Computed values

Formula & Method & Result \\
\hline
gaseous [InH2I]2 & PBE0-D3(BJ) & In-H distance (centre to ligand) 1.703 Å; shortest In-I distance (centre to ligand) 2.896 Å; longest In-I distance (centre to ligand) 2.899 Å; intrinsic atomic orbital charge on the central In 0.46 e; Bader charge on the central In 1.12 e; distance between the two central atoms 3.839 Å \\
gaseous InH2(SiH3) & PBE0-D3(BJ) & In-H distance (centre to ligand) 1.731 Å; In-Si distance (centre to ligand) 2.576 Å; intrinsic atomic orbital charge on the central In 0.48 e; Bader charge on the central In 0.88 e \\